Calculated properties

HSE06 run on Ti5Mo3Al4N4 in P3m1, no. 156, Al-site Ga (Ga_Al) (site 3 of 4), Ga doping level: 8.33% finished: density of states within about 0.4 eV of the Fermi level = 0.394 states/eV per atom